Calculated properties

r²SCAN-D4//ωB97X-D3(BJ) gives the gas-phase dissociative ionization e⁻ + MoCpCl(CO)2 → MoCp(CO)2⁺ + Cl + 2 e⁻ (remark: not checked against measurements; a ground state's spin is unsure) a thermodynamic threshold energy at 0 K of 11.01 eV. r²SCAN+rVV10//rev-vdW-DF2 predicts that CH2CHC(O)CHCHCHCH* on Ni(111) (remark: the same calculation in rev-vdW-DF2 missed its lab check; close to its periodic image, so may depend on the cell's size) has a ΔE_f (vs. CH4(g), H2O(g), H2(g)) of 7.16 eV. RPBE//rev-vdW-DF2 gives NH3* on Ru(0001) with C5H5 preadsorbed at 1.9 nm⁻² (A = 1.59 nm²) (remark: the same calculation in rev-vdW-DF2 missed its lab check on clean surfaces; the clean surface's cell may differ in width) an adsorption energy relative to that on the clean surface (positive = destabilized) of 0.44 eV. HSE06 on r²SCAN geometries gives an O atom (bonded to 1 Ga and 3 Zn at 1.86 to 2.14 Å) in amorphous multicomponent oxide with In, Ga and Zn cations in a mole ratio of 5:1:6 (undefected host, quenched structure no. 3) (remark: such values missed their lab check; a learned potential made the glass) a nuclear quadrupole coupling constant C_Q of ¹⁷O of -3.63 MHz. ωB97X-D3(BJ) predicts that gaseous WOCl4(PMe3) (name: tetrachlorooxo(trimethylphosphine)tungsten) has a smallest Cl–W–O bond angle of 92 °, a largest angle subtended at W by Cl and O of 166 °, a smallest Cl–W–P bond angle of 77 °, a largest angle subtended at W by Cl and P of 167 ° and a θ_O-W-P of 89 °. r2SCAN predicts that an In atom (bonded to 5 O; 3.24 Å from the defect) at an O vacancy holding one H (charge +1; as H on metal; the missing O was bonded to 2 Ga and 1 Zn; nearest metals Ga at 1.8 Å, Zn at 2.0 Å, Ga at 2.8 Å, In at 2.9 Å and In at 3.4 Å) in amorphous InGaZnO4 (remark: not checked against measurements; a learned potential made the glass; includes a lasting rearrangement of the glass; without the cell's charged background, about 0.2 eV higher per unit of positive charge; with the core hole its sign may differ) has an initial-state indium 1s core-electron binding energy minus its mean value in the film without defects of 0.38 eV and an initial-state ΔBE(In 1s) vs. the same atom without the defect of -0.03 eV. transition-state theory on optB88-vdW//r²SCAN+rVV10 predicts that tetrakis(dimethylamido)titanium adsorbed on a full inhibitor layer of bis(dimethylamino)dimethylsilane (bound by SiMe2(NMe2)2 + H* → SiC4H12N* + C2H7N; 2.0 per nm²), less one molecule per cell, on amorphous TiO2 with 4.1 OH per nm² (1.46 nm² cell) (remark: not checked against measurements; one patch of a glass that a learned potential made; with estimated vibrations) has an Arrhenius activation energy E_a,des for desorption of the intact molecule, T = 250 °C of 1.52 eV, a log10 of the molecular desorption rate constant in s⁻¹ at 150 °C of 6.2, a log10 of the molecular desorption rate constant in s⁻¹ at 250 °C of 9.6 and a log10 of the molecular desorption rate constant in s⁻¹ at 350 °C of 12.0. LDA gives Li/V co-substituted wurtzite AlN with cation-site fractions of 4.17% Li and 4.17% V (unstressed, disorder represented by a single Al44Li2V2N48 quasirandom cell) (remark: the same calculation in r2SCAN+rVV10 missed its lab check) an ε_∞ perpendicular to c of 4.90 and a high-frequency dielectric constant parallel to the c axis of 5.23. transition-state theory on optB88-vdW//r²SCAN+rVV10 (no better than guessing on published processes) predicts that the initial uptake of tetrakis(dimethylamido)hafnium after the inhibitor 2,2,6,6-tetramethyl-3,5-heptanedione (enol) (100 Pa; a layer with a one-molecule gap in each cell wherever it stays) on clean W(110) vs. a-Si3N4 bearing 4.3 NH2/nm² and 4.3 NH/nm² (precursor gas at 10 Pa) (remark: r2SCAN+rVV10 missed its lab check on sticking probabilities; first steps on ideal surfaces, not a film's selectivity; one patch of a glass that a learned potential made; the slab has a lower form; this approach missed its lab check on selectivity; uptake on W(110) may be too high) has a lg of the substrate-to-substrate uptake rate ratio, W(110) divided by Si3N4, T = 150 °C of 10.3, a lg of the substrate-to-substrate uptake rate ratio, W(110) divided by Si3N4, T = 250 °C of 10.6 and a lg of the substrate-to-substrate uptake rate ratio, W(110) divided by Si3N4, T = 350 °C of 10.8. HSE06 on r²SCAN geometries predicts that an In atom (bonded to 6 O at 2.07 to 2.41 Å) in amorphous In-Ga oxide (In:Ga = 3:1) (defect-free, quenched sample 4) (remark: such values missed their lab check, which had only other elements; a learned potential made the glass) has a C_Q (e²qQ/h) of ¹¹⁵In of -177 MHz. RPBE//rev-vdW-DF2 predicts that SiHF2* on Rh(211) (remark: the same calculation in rev-vdW-DF2 missed its lab check; some starts fell apart, so it may be short-lived) has a ΔE_f (vs. HF(g), SiH4(g), H2(g)) of -2.80 eV. LAK on r²SCAN geometries predicts that an O atom (bonded to 1 In and 2 Zn; to 1 In and 3 Zn without the defect; 3.18 Å from the defect) at an O vacancy (charge +2; the missing O was bonded to 1 In and 3 Zn; nearest metals Zn at 1.9 Å, In at 2.6 Å, Zn at 2.7 Å, Zn at 2.7 Å and Zn at 3.1 Å) in a-In-Zn-O (cation ratio In:Zn = 1:3) (remark: such values missed their lab check; a learned potential made the glass) has a nuclear quadrupole coupling constant C_Q of ¹⁷O of -4.44 MHz.